{"formula": "CH3CCH2 adsorbed on the Si-terminated C54 TiSi2(111) surface", "xc": "rev-vdW-DF2", "shortest bond from adsorbate C to surface Si [Å]": 1.83, "shortest bond from adsorbate C to surface Ti [Å]": 2.26, "longest C-H bond length within the adsorbate [Å]": 1.11, "longest C-C bond length within the adsorbate [Å]": 1.51}
{"formula": "cyclo[CCCHCHCH] adsorbed on Ni/Si-terminated NiSi(111) precovered with 13.0 Si per nm²", "case": "1.16 nm² cell", "xc": "rev-vdW-DF2", "shortest bond from adsorbate C to surface Si [Å]": 1.86, "longest C-C bond length within the adsorbate [Å]": 1.51, "C-H bond length within the adsorbate [Å]": 1.09}